Computed values

Co₃Ni [Cmmm] by r²SCAN => unscreened plasma energy of free electrons 7.17 eV, least unscreened plasma energy over polarisations 6.93 eV, lowest plasmon 11.94 eV, plasmonic quality −ε1/ε2 at 633 nm 0.52, sunlight absorbed by an opaque piece 28 %, daylight through a 10 nm film 22 %
Li₄BeO₃ [Cc] by HSE06 => calculated band gap 6.3 eV